{"formula": "alpha-aluminum(III) oxide", "sg": "#167", "case": "P_Al, charge +1, spin 1/2, about C3 symmetry, nucleus: Al with 6 O at 1.84 to 1.96 Å, 3.17 Å from the atom with the most spin, mean of 3 alike", "xc": "PBEsol on HSE06 geometries", "remark": "this charge is never the stable one; the isotropic part lacks core polarization", "²⁷Al Fermi contact coupling A_iso [MHz]": 5.46, "²⁷Al anisotropic hyperfine constant b (A∥ = a + 2b) [MHz]": 0.62}
{"formula": "wurtzite aluminium nitride", "case": "(V_N–V_Al) defect complex, charge -1, spin 1/2, about Cs symmetry, nucleus: Al with 4 N at 1.85 to 1.91 Å, 3.03 Å from the atom with the most spin, mean of 2 alike", "xc": "PBEsol on HSE06 geometries", "remark": "the isotropic part lacks core polarization", "²⁷Al Fermi contact coupling A_iso [MHz]": 12.5, "²⁷Al anisotropic hyperfine constant b (A∥ = a + 2b) [MHz]": 0.93}
{"formula": "hafnium zirconate", "sg": "#7", "case": "Al_Zr, polar orthorhombic phase, Hf and Zr in alternate (001) planes, charge 0, spin 1/2, about C1 symmetry, nucleus: Al with 6 O at 1.92 to 2.00 Å, part of the defect, 1.97 Å from the atom with the most spin", "xc": "PBEsol on HSE06 geometries", "remark": "a lower, rearranged state exists; the isotropic part lacks core polarization", "²⁷Al Fermi contact coupling A_iso [MHz]": -22.3, "²⁷Al anisotropic hyperfine constant b (A∥ = a + 2b) [MHz]": 0.69}
{"formula": "diamond cubic elemental silicon", "case": "(O_i–Al_Si) defect complex, charge 0, spin 1/2, about Cs symmetry, nucleus: Al with 1 O at 1.69 Å and 3 Si at 2.39 to 2.55 Å, part of the defect, 2.55 Å from the atom with the most spin", "xc": "PBEsol on HSE06 geometries", "remark": "this charge is never the stable one; probably depends on the cell's size; sensitive to the k-mesh; the isotropic part lacks core polarization", "²⁷Al Fermi contact coupling A_iso [MHz]": 3.20, "²⁷Al anisotropic hyperfine constant b (A∥ = a + 2b) [MHz]": 8.77}